{"compound": "amorphous InGaZnO4 (cooled at 270 K/ps)", "system": "In atom (bonded to 5 O; 3.98 Å from the defect) at an O vacancy (charge 0; the missing O was bonded to 1 In, 1 Ga and 2 Zn; nearest metals In at 1.6 Å, Zn at 1.8 Å, Ga at 2.3 Å, Zn at 2.8 Å and Ga at 3.4 Å)", "method": "r²SCAN", "remark": "not checked against measurements; a learned potential made the glass; with the core hole its sign may differ", "In 1s binding energy shift in the initial-state approximation, relative to the In mean in the pristine film [eV]": -0.36, "In 1s BE shift (initial state only, same atom, defective minus pristine) [eV]": -0.01}